Simulation summary

Pt2Mo-type VNi2 [Immm] / RPA@PBEsol (remark: doubtful: it includes the strain energy of another functional's geometry) / enthalpy of formation -0.21 eV atom⁻¹
InAl5As3Bi3 [P3m1] / r²SCAN / enthalpy of formation -0.22 eV atom⁻¹
InAl3N3Sb [P3m1] / SCAN (remark: doubtful: it includes the strain energy of another functional's geometry) / enthalpy of formation -1.10 eV atom⁻¹
USb2 [P4/nmm] / PET-OMat-S (machine-learned potential) / enthalpy of formation -0.26 eV atom⁻¹; vs observed: formation enthalpy -176 kJ/mol (298 K)